DFT results

Ge8 Mo2 Ti1 W1 in Pm; DFT-r2SCAN (remark: doubtful: it includes the strain energy of another functional's geometry); energy of mixing from TiMo3Ge8 and TiW3Ge8 in the Pm structure: -0.264 meV/atom